[HSE06] rhombohedral LaAg₈Te₆ (lanthanum silver telluride) (R-3, no. 148), (10-11) facet, slab thickness = 12.6 Å (remark: doubtful: it includes the strain energy of another functional's geometry): surface energy = 0.26 J/m²
[PBEsol] BaMgPF (P4/nmm), (101) surface, 7.8 Å film: surface energy = 0.74 J/m²
[r²SCAN+SOC] HgTl4S2 (P-1), (100) surface, 15.5 Å film (remark: doubtful: it includes the strain energy of another functional's geometry): surface energy = 0.19 J/m²
[r²SCAN-L] Na4AgI5 (R-3m), (11-20) surface, 4.5 Å film (remark: doubtful: it includes the strain energy of another functional's geometry): surface energy = 0.18 J/m²
[PBEsol] monoclinic CrP₂ (chromium phosphide) (C2/m, no. 12), (100) facet, slab thickness = 7.1 Å: surface energy = 1.76 J/m²
[EAM (force field)] AuAg (P-3m1), (0001) surface, 9.5 Å film: surface energy = 1.12 J/m²
[PET-OMAD-S (machine-learned potential)] CuCdAlS3 (Cm), (010) surface, 5.7 Å film: surface energy = 0.53 J/m²
[PBEsol] orthorhombic Tl₄InI₅ (thallium indium iodide) (Immm, no. 71), (010) facet, slab thickness = 13.7 Å: surface energy = 0.09 J/m²